Computed values

compound & space group & system & functional & calculated maximum bandgap in the neighbourhood of the Fermi energy [eV] & calculated ε(lowest unoccupied) − ε(highest occupied) [eV] \\
\hline
CdGeN2 & I-42d & Ag substituting for Cd, 25% Ag & HSE06 & 1.271 & 0.000 \\